First-principles data

Within WC, L10 NiFe (space group P4/mmm) is found to have a density of electronic states g(E) within roughly 0.2 eV on either side of the Fermi level of 0.626 states/eV per atom, a Fermi velocity averaged over the Fermi surface of 4.483 10⁵ m/s, a spin polarization near EF of -27.59 % and a highest spin moment of any atom of 2.544 μB. As measured, Fe0.5Ni0.5 (alloy, Fm-3m) has an ordered moment of 2.54 μB (single crystal, for Fe, 300 K, disordered, neutron scattering). iron oxide (Fe2O3) (space group #167) was studied in PBEsol, where its a-axis lattice constant equals 4.698 angstrom and its lattice constant c equals 13.19 angstrom. Lead incorporated on the gallium sublattice in cadmium zinc gallium oxide (CdZnGa4O8) (space group #216) (1 in 8) was studied in LDA (remark: doubtful: it includes the strain energy of another functional's geometry), where its energy of substitution equals 3.8 eV. Within PET-MAD-S 1.6 (machine-learned potential), the (100) face of lead tin selenide (Pb2SnSe3) (space group #71) (6.4 Å film) is found to have a surface energy γ of 0.6 J m⁻².